Calculated properties

formula	symmetry	experimental value	theory	result
Ag2AuLu4Ru	R-3m	-	PET-OMAD-S (machine-learned potential)	elastic tensor component C44 30.76 GPa
Ag2AlGaS4	I-4	-	PET-MAD-S 1.6 (machine-learned potential)	elastic tensor component C44 26.61 GPa; νH 0.353; longitudinal acoustic velocity (polycrystalline average) 4.586 km s⁻¹; transverse acoustic velocity vT in polycrystalline form 2.188 km s⁻¹; θD from elastic constants 263.8 K
CoGa5In5La2	I-4m2	-	PET-OMat-S (machine-learned potential)	elastic tensor component C44 0.83 GPa
alpha-aluminum oxide	-	C44 147 GPa (sapphire, single crystal)	PET-MAD-S 1.6 (machine-learned potential)	elastic tensor component C44 141.2 GPa